La3ScGa2 in Ibam / DFT-r2SCAN / magnetic moment at the Sc site: 0.38 μ_B / magnetic moment at the Ga site: -0.07 μ_B
FeMnSe4 in P2/m / r²SCAN+rVV10 / magnetic moment at the Mn site: 3.30 μ_B